DFT results

| Compound | Space group | Case | Functional | Remark | Highest optical phonon frequency at Γ [cm-1] |
|---|---|---|---|---|---|
| TaRu5Si4 | P4/mmm | +0.75% biaxial strain in the (110) plane | GGA-PBEsol | without LO-TO splitting | 451 |
| TiNb₂Mo₃ | Amm2 | - | GGA-PBEsol | without LO-TO splitting | 285 |
| ZnSc4P4S | R3m | - | MACE-MPA-0 (machine-learned potential) | without LO-TO splitting | 348 |
| SrMgAg₅ | I4̄m2 | uniaxial strain ∥ [001]: +1.5%, transverse dimensions constant | PET-OMAD-S (machine-learned potential) | without LO-TO splitting | 259 |
| ScRuGa | Cmcm | - | HSE | without LO-TO splitting | 307 |
| VWN₂ | Pmm2 | - | PET-OMAD-S (machine-learned potential) | without LO-TO splitting | 620 |
| Ga3AlN3Sb | R3m | - | r²SCAN | without LO-TO splitting | 713 |
| Ti₃Pt₄ | I4/mmm | +0.8% uniaxial strain parallel to [100] | r²SCAN | without LO-TO splitting | 272 |
| Sr₂SnO₄ | Cmce | at p = 5 GPa | MACE-MPA-0 (machine-learned potential) | without LO-TO splitting | 766 |
| NaNbOCl4 | C2 | - | HSE06+D3(BJ) | without LO-TO splitting | 745 |
| Ti5Ga | Cmmm | +1% uniaxial strain along [001] | SevenNet-0 (machine-learned potential) | doubtful: it relaxed to a cell whose proportions differ from the given one's by over 8%; without LO-TO splitting | 177 |
| LaAg₂Al₃ | P6/mmm | - | PET-OMAD-S (machine-learned potential) | without LO-TO splitting | 359 |